ordered Mg<sub>0.6</sub>Zn<sub>0.4</sub>O (C2/m, no. 12), copper atom occupying a zinc lattice site (CuZn), 1 in 6
functional: DFT-LDA
unit-cell edge length a: 9.826 Å
lattice constant b: 2.964 Å
unit-cell parameter c: 7.235 Å
average distance from the dopant site to its 6 nearest neighbors: 2.106 Å
relative change in mean atomic volume: -0.281 %

sodium tetrasulfide (I-42d, no. 122), neutral missing sodium atom (VNa) (4-fold site), 24-atom cell
functional: PBEsol+D3(BJ)
net spin magnetic moment per cell: 0.967 μB
maximum atom-resolved spin moment: 0.068 μB

(11-20) ordered Si<sub>0.5</sub>Ge<sub>0.25</sub>Sn<sub>0.25</sub> surface (R3m, no. 160), 8.2 Å film, hydrogen-capped
functional: DFT (r2SCAN)
IP: 4.8 eV

ZrTi<sub>2</sub>N<sub>2</sub>O (I4mm, no. 107)
functional: DFT (PBEsol)
unit-cell edge length a: 3.092 Å
unit-cell parameter c: 12.95 Å
theoretical density: 6.198 g cm⁻³
⟨d<sub>NN</sub>⟩: 2.102 Å
minimum nearest-neighbour distance: 2.004 Å